Calculated properties

Pb₂CGe in R3m, No. 160 was studied in SCAN (remark: doubtful: it includes the strain energy of another functional's geometry), where its energy of formation equals 1.00 eV per atom.
Within PBE, ordered Mg₂Sn₀.₅Si₀.₅O₄ in C2/m, No. 12 is found to have an energy of formation of -2.46 eV per atom.
Within vdW-DF2, CuTa in R3̄m, No. 166 is found to have an energy of formation of 0.23 eV per atom.
Within r2SCAN, InHfMgC in P6̄m2, No. 187 is found to have an energy of formation of -0.42 eV per atom.
Pt₃Co₅Ni₂ in P3m1, No. 156 was studied in PBE (remark: doubtful: it includes the strain energy of another functional's geometry), where its energy of formation equals 0.07 eV per atom.
Ag₃InO₂ in Cmme, No. 67 was studied in PBE, where its energy of formation equals -0.20 eV per atom.
Within PET-MAD-S 1.6+D3(BJ) (machine-learned potential), ordered RuGe₀.₂₅Si₀.₇₅ in R3, No. 146 is found to have an energy of formation of -0.59 eV per atom.
Within PET-OMAD-S (machine-learned potential), SbIn₂Bi₃ in P6̄m2, No. 187 is found to have an energy of formation of 0.10 eV per atom.
Within PBEsol, Cu₂CdO₃ in I4̄m2, No. 119 (remark: doubtful: it includes the strain energy of another functional's geometry) is found to have an energy of formation of -0.58 eV per atom.
Within PW91, GaNi₂ in P6₃/mmc, No. 194 (remark: doubtful: it includes the strain energy of another functional's geometry) is found to have an energy of formation of -0.28 eV per atom.
Within PBEsol, Al₁₀WTi in P312, No. 149 (remark: doubtful) is found to have an energy of formation of -0.17 eV per atom.
Within rev-vdW-DF2, ordered SnSe₀.₅Te₀.₅ in C2/m, No. 12 is found to have an energy of formation of -0.37 eV per atom.